First-principles data

Crystal & Space group & Case & Functional & Result & experiment \\
\hline
ScTa3N4 & Pm-3m & - & DFT (r2SCAN) & magnetization M 0.00 Bohr magnetons per atom & - \\
C2LaNi & Amm2, #38 & (211)-oriented surface, non-spin-polarized & DFT (r2SCAN) & surface energy σ 1.44 J m⁻² & - \\
AlLa2Pd2 & C2/c, #15 & (021)-oriented surface & DFT (r2SCAN) & surface energy σ 1.04 J m⁻² & - \\
Dy4P3 & R-3m & - & DFT (r2SCAN) & D_calc 7.08 g/cc; DOS at the Fermi level 0.26 per eV per atom & - \\
IrRh8 & I4/mmm, #139 & (100)-oriented surface & DFT (r2SCAN) & surface energy σ 2.62 J m⁻² & - \\
GeHf & Cmcm, #63 & - & DFT (r2SCAN) & root mean square Fermi velocity 5.79 10⁵ m/s; unscreened plasma frequency along a 3.82 eV; plasma frequency along the b axis 3.39 eV; plasma frequency ω_p along c 4.07 eV & - \\
orthorhombic CaTiO3 & Pnma & - & Boltzmann equation in the hybrid HSE06 & coherence fraction κ_C/κ_L at 300 K (HSE06, BTE) 47.00 %; anisotropy factor κ_lat(max)/κ_lat(min) at T = 300 K from the BTE with the HSE06 hybrid functional 1.11; lowest principal lattice thermal conductivity (LTC) at 300 K from an HSE06 phonon BTE calculation 2.89 W m⁻¹ K⁻¹; HSE06 mean relative line width of the phonon modes at 300 K from the Peierls-Boltzmann equation 7.40 %; average lattice thermal conductivity at 300 K (HSE06) 3.01 W m⁻¹ K⁻¹ & thermal conductivity 0.0473 W/(cm K) (317.8 K) \\
tetradymite (Bi2STe2) & - & - & DFT (r2SCAN) & clamped-ion permittivity ε_∞ computed with the r2SCAN functional 20.85 & - \\